DFT results

We ran GGA-PBEsol on Br_Sn× in Na2MnSnBr6 (R3, No. 146) (simulation box of 40 atoms) and found that its theoretical largest energy gap near the Fermi level is 0.604 eV and its theoretical energy gap between occupied and unoccupied states is 0.000 eV.

We ran HSE on Hf3Ta3Ir10 (P2/m, No. 10) (remark: doubtful: it includes the strain energy of another functional's geometry) and found that its ΔH_f is -0.88 eV/atom.

We ran LAK on TaCo3Al2 (P4/mmm, No. 123) and found that its DOS near E_F (about ±0.4 eV) is 0.463 states/eV per atom.

When Au2CuSn3 (C2/m, No. 12) is calculated with PET-OMAD-S (machine-learned potential), the V/N is 21.1 Å³/atom.